DFT results

Within HSE06 hybrid DFT, neutral antisite Pt on the Bi sublattice (next to 1 Bi and 3 Pd) in PtPd3Bi8 (R-3) (24-atom cell, from the pure elements) (remark: doubtful: it includes the strain energy of another functional's geometry) is found to have a formation energy of 1.22 eV.